DFT results

When a complex of a N interstitial defect and an As-on-Si substitution in 4H-silicon carbide [P63mc] (4H polytype, charge +1, spin 1/2, on the quasi-cubic site of Si, about C1 symmetry, nucleus: C with 3 Si at 1.87 to 1.92 Å and 1 As at 1.89 Å, 2.84 Å from the atom with the most spin) is calculated with r2SCAN on HSE06 geometries (remark: in a test radical the isotropic part was over 25% off the all-electron value), the isotropic ¹³C hyperfine coupling constant is 15.3 MHz and the dipolar ¹³C hyperfine coupling constant T (A∥ = a_iso + 2T) is 3.12 MHz.